With LAK on r²SCAN geometries, we obtain for an O atom (bonded to 1 In and 3 Zn; 2.91 Å from the defect) at interstitial H (charge -1; as H on metal; nearest metals Zn at 1.6 Å, Ga at 1.9 Å, Zn at 2.7 Å, Zn at 3.0 Å and Zn at 3.6 Å) in amorphous InGaZnO<sub>4</sub> (remark: such values missed their lab check; a learned potential made the glass; usually not the lowest form at this charge) a NQCC C_Q for ¹⁷O of 3.01 MHz.